DFT-HSE06 predicts that arsenic at the aluminum position in aluminum nitride (charge +1, spin 1/2, about Cs symmetry, nucleus: Al with 4 N at 1.87 to 1.89 Å, 1.88 Å from the atom with the most spin, mean of 2 alike) (remark: this charge is never the stable one; the isotropic part lacks core polarization) has a smallest-magnitude principal value of the ²⁷Al hyperfine tensor of -4.58 MHz, a ²⁷Al principal hyperfine constant A_ii (middle in magnitude) of -6.87 MHz and a ²⁷Al principal hyperfine constant A_ii (largest in magnitude) of -7.34 MHz. PBE0-D3(BJ)//ωB97X-D3(BJ) predicts that gaseous InBr3(CO) (name: tribromo(carbonyl)indium) (remark: not checked against measurements) has a vertical IP of 10.12 eV, an IE_ad of 9.69 eV, an EA_v of 0.89 eV, an adiabatic electron affinity for forming the anion as weakly bound fragments of 2.24 eV and a VDE of the anion (dissociated into weakly bound fragments) of 3.36 eV. B3LYP-D4/C-PCM with 12 explicit outer waters gives [Sn(NH3)(OH)4(H2O)](aq) (octahedral, singlet) a mean tin–ammonia bond length of 2.236 angstrom, a mean Sn–O(hydroxido) bond length of 2.054 angstrom, a mean tin–oxygen distance for inner-sphere water ligands of 2.241 angstrom, a number of H-bonds donated to outer-shell waters of 7 and a n_HB accepted from outer-shell waters of 7. LAK on r²SCAN geometries gives an O atom (bonded to 1 In, 1 Ga and 2 Zn; 2.90 Å from the defect) at an O vacancy holding one H (charge +1; as H on metal; the missing O was bonded to 3 In and 1 Zn; nearest metals In at 2.1 Å, In at 2.3 Å, In at 2.4 Å, Zn at 2.4 Å and Zn at 3.0 Å) in amorphous InGaZnO4 (remark: such values missed their lab check; a learned potential made the glass) an electric quadrupole coupling constant C_Q of the O-17 nucleus of 3.70 MHz.